Calculated properties

Q: What does TASK give for interstitial H near the a-Al₂O₃/a-InGa₃Zn₂O₈ interface (amorphous InGa₃Zn₂O₈ layer, 1.3 Å away from interface 2, bonded to 1 oxygen when the charge is +1, and to 1 gallium and 1 indium when it is -1) (remark: one site in one model; shallow levels aren't counted)?
A: The stable charge across the gap of amorphous InGa3Zn2O8 is 1 e.

Task: estimate the TASK result for a-HfO₂/a-InGa₃Zn₂O₈ interface with a nearby oxygen vacancy (0.1 Å from interface 2 in a-HfO₂, coordinated by 2 Hf, 1 In and 1 Zn) (remark: one site in one model; shallow levels aren't counted; the defect moves or rebonds away from this site; a lower structure may be missing).
Answer: stable charge across the gap of amorphous InGa3Zn2O8 2 e